{"formula": "phosphorus trifluoride", "sg": "P6_3mc", "case": "(0001) face", "xc": "r2SCAN+rVV10", "surface energy [J/m²]": 0.2}
{"formula": "TaTi4N4", "sg": "I4/m", "xc": "r2SCAN, from the optical spectrum", "free-carrier plasma energy [eV]": 3.45}
{"formula": "Ir4Pd4Ge", "sg": "I4/mmm", "xc": "r2SCAN, intrinsic part, bands filled at 300 K", "spin Hall conductivity (r2SCAN) [ħ/e S/cm]": 977, "collinear spin Hall conductivity from r2SCAN with spins parallel to the spin current [ħ/e S/cm]": 668}
{"formula": "CdHgMg2S4", "sg": "I-42m", "case": "temperature: 300", "xc": "r²SCAN", "lattice thermal conductivity along the c axis at 300 K (BTE, r2SCAN) [W/m-K]": 2.05}
{"formula": "Ta4Ca3O12F2", "sg": "R-3m", "xc": "HSE06", "computed smallest direct band-gap energy Eg,dir [eV]": 5.37, "computed energy gap including spin-orbit interaction [eV]": 5.01}
{"formula": "PtGeS", "sg": "P2_13", "case": "carriers: both", "xc": "full matrix elements in PBEsol, on HSE06's bands", "μp (full-matrix-element calculation) [cm² V⁻¹ s⁻¹]": 430}
{"formula": "Re2WZrN6", "sg": "C2", "xc": "HSE06", "computed smallest direct band-gap energy Eg,dir [eV]": 0.46}
{"formula": "In2Ni2O7", "sg": "Fd-3m", "case": "temperature: 900, bands: hse06, carriers: electrons, doping: 19", "xc": "r2SCAN's bands fitted to HSE06's (with spin-orbit coupling)", "E_CBM − E_VBM of the bands used (HSE06+SOC) [eV]": 2.33}
{"formula": "NbIrTi6O16", "sg": "C2/m", "xc": "r2SCAN+U", "volume [Å^3/atom]": 11}
{"formula": "SrMgTe2O6", "sg": "Pnma", "xc": "r²SCAN", "volume [Å^3/atom]": 15}
{"formula": "LuAP", "sg": "Pnma", "xc": "Boltzmann equation in r2SCAN", "off-diagonal fraction κOD/κL at 300 K (BTE, r2SCAN) [%]": 4.63, "max/min LTC anisotropy at 300 K (DFT-r2SCAN + BTE)": 1.11, "minimum principal component of κph(300 K) from the BTE at the r²SCAN level [W/m-K]": 10.37, "average frequency-normalised phonon linewidth at 300 K (Boltzmann transport, r2SCAN) [%]": 1.39, "isotropic average of the lattice thermal conductivity tensor at 300 K (Boltzmann transport, r2SCAN meta-GGA) [W/m-K]": 11.11, "expt.": "thermal conductivity 11 W/(m K) (perovskite, single crystal, 298 K, undoped, approximate average of literature data)"}
{"formula": "Sn4GaInNa2", "sg": "I-42d", "xc": "HSE06", "computed smallest direct band-gap energy Eg,dir [eV]": 0.88}
{"formula": "FeTiN2", "sg": "R-3m", "xc": "r²SCAN", "volume [Å^3/atom]": 10}
{"formula": "Nb2HfS9", "sg": "P2_1/m", "case": "no spin", "xc": "vdW-DF-cx", "volumetric mass density [g/cc]": 4.97, "DOS at the Fermi level [per eV per atom]": 0.222}
{"formula": "Ba4PtP2", "sg": "I-42d", "case": "(001) surface", "xc": "r2SCAN+rVV10", "surface energy [J/m²]": 0.7}
{"formula": "Cs2BiVO6", "sg": "Pnma", "case": "temperature: 900, bands: hse06, carriers: electrons, doping: 19", "xc": "perturbation theory (r2SCAN)", "ε_inf specified in the AMSET settings": 3.2}
{"formula": "Bi4Au2O9", "sg": "P-421c", "xc": "r²SCAN", "formation energy per atom [eV/atom]": -0.9}
{"formula": "CrWO4", "sg": "Cmmm", "xc": "r2SCAN+U", "maximum local magnetic moment [μB]": 2.47, "μ_0M_s [T]": 0.73, "energy advantage of parallel spin alignment over the best alternative arrangement [meV per magnetic atom]": 3}
{"formula": "ZrTb3S6", "sg": "Pnnm", "xc": "r2SCAN, from the Fermi surface", "mean plasma energy ħω_p [eV]": 1.90}
{"formula": "Mo2Lu3Li3O12", "sg": "Ia-3d", "xc": "r2SCAN+U", "volumetric mass density [g/cc]": 7.08, "energy above the convex hull of competing phases [meV/atom]": 65}
{"formula": "NiV5Si2", "sg": "P-4m2", "xc": "PBEsol", "formation energy per atom [eV/atom]": -0.5}
{"formula": "MnCoLu2O6", "sg": "P2_1/c", "xc": "r2SCAN+U", "electron density-of-states effective mass [m_e]": 3.41, "m*_DOS,h [m_e]": 8.11, "minimum energy separation to the next conduction band for states near the CBM [eV]": 0.00, "electron effective mass in the lightest direction [m_e]": 1.83, "electron effective mass in the heaviest direction [m_e]": 5.53, "splitting between the spin-up and spin-down conduction band minima [eV]": 0.85}
{"formula": "Hg3MgS4", "sg": "I-42m", "xc": "HSE06", "computed VBM–CBM gap [eV]": 1.4}
{"formula": "GaInP2", "sg": "P3m1", "case": "bands: hse06, direction: fastest, kelvin: 300, field: 20, length: 50, height: 0.5", "xc": "ensemble Monte Carlo (on r2SCAN's valleys corrected by HSE06, with an input set by hand)", "remark": "with an input chosen by hand", "electron ⟨v⟩ over the first 50 nm travelled at F = 20 kV/cm [10⁷ cm/s]": 1.78, "Monte Carlo electron mobility along the field [cm² V⁻¹ s⁻¹]": 3400}